{"compound": "Mg₂SnS₃(10-10) surface", "space_group": "P-3m1, no. 164", "system": "slab thickness = 16.4 Å", "method": "optB86b-vdW", "calculated minimum direct band gap [eV]": 0.848}